crystal, space group, theory, result
Si2O3S, "Ima2, #46", DD-r2SCANH, calculated band gap 8.14 eV
ReRh2Ir, "P4mm, #99", r²SCAN, volume 14.1 Å³ per atom
Zr3I2Cl, "Cm, #8", optB86b-vdW, volume 27.2 Å³ per atom
"4H-SiC cell with 4 extra C, 1 missing Si and net charge −2 (structure no. 398179)", -, PBEsol, energy from the start -8.86 eV